DFT results

CrS6Ti2 (C2/m) (absolute temperature 300 K) was studied in r2SCAN+rVV10 (remark: metallic, and in good metals electrons carry most of the heat; the lattice part leaves out scattering by electrons, so may be too high), where its phononic part of the thermal conductivity equals 10 W/(m K), its lattice thermal conductivity κ_pure of isotopically pure material equals 10 W/(m K), its lattice thermal conductivity of a polycrystal with 100 nm grains equals 6.1 W/(m K), its thermal diffusivity of the lattice equals 5.2 mm²/s, its volumetric heat capacity at constant volume equals 1.92 MJ/(m³ K) and its heat-capacity-weighted relative anharmonic linewidth (% of phonon frequency) equals 1.7.

Cu2O7Sr4 (P2_1/c) (absolute temperature 600 K) was studied in r²SCAN, where its lattice thermal conductivity (κl) along [100] equals 2.4 W/(m K), its lattice thermal conductivity κl in the b direction equals 1.9 W/(m K) and its κL along c equals 2.0 W/(m K).

InO8P2V (C2/m) (absolute temperature 600 K) was studied in r2SCAN+U, where its phononic part of the thermal conductivity equals 5.2 W/(m K), its lattice thermal conductivity κ_pure of isotopically pure material equals 5.2 W/(m K), its lattice thermal conductivity of a polycrystal with 100 nm grains equals 3.9 W/(m K), its thermal diffusivity of the lattice equals 1.7 mm²/s, its volumetric heat capacity at constant volume equals 3.13 MJ/(m³ K) and its heat-capacity-weighted relative anharmonic linewidth (% of phonon frequency) equals 2.9.

Within r2SCAN+U, CoMgO4Sn (Imma) (absolute temperature 600 K) is found to have a lattice thermal conductivity (κl) along [100] of 9.2 W/(m K), a lattice thermal conductivity κl in the b direction of 11 W/(m K) and a κL along c of 8.8 W/(m K).